First-principles data

Formula; Symmetry; Functional; Result
ZnYInGeN₄; #5; TASK; "reflectance (589 nm) 17.43 %; refractive index at 589 nm 2.433; optical constant k at λ = 589 nm 0.000; refractive index at 193 nm 2.572; optical constant k at λ = 193 nm 1.294"
Ca12SnSi3O4; Im-3m; DFT-PBEsol; "reflectance (589 nm) 40.62 %; refractive index at 589 nm 3.759; optical constant k at λ = 589 nm 1.636; refractive index at 193 nm 1.120; optical constant k at λ = 193 nm 1.551"
Au₅Sn; #155; DFT-r2SCAN; "reflectance (589 nm) 71.99 %; refractive index at 589 nm 1.707; optical constant k at λ = 589 nm 4.129; optical constant k at λ = 193 nm 1.685"
BaCoS₂O₈; #12; DFT-r2SCAN; "reflectance (589 nm) 6.782 %; refractive index at 589 nm 1.704; optical constant k at λ = 589 nm 0.017; refractive index at 193 nm 1.862; optical constant k at λ = 193 nm 0.036"
WTiSiGe₃; #5; mBEEF; "reflectance (589 nm) 55.12 %; refractive index at 589 nm 4.331; optical constant k at λ = 589 nm 3.192; refractive index at 193 nm 1.747; optical constant k at λ = 193 nm 3.521"
SnGe2Si3C2; Pm; DFT-PBEsol; "reflectance (589 nm) 44.37 %; refractive index at 589 nm 3.717; optical constant k at λ = 589 nm 2.116; refractive index at 193 nm 1.123; optical constant k at λ = 193 nm 2.688"
Sr₃Ta₂O₈; #166; G0W0+BSE; "reflectance (589 nm) 9.504 %; refractive index at 589 nm 1.891"
La₂Pt₂Mg; #127; DFT-r2SCAN; "reflectance (589 nm) 48.57 %; refractive index at 589 nm 2.127; optical constant k at λ = 589 nm 2.601; refractive index at 193 nm 1.163; optical constant k at λ = 193 nm 2.104"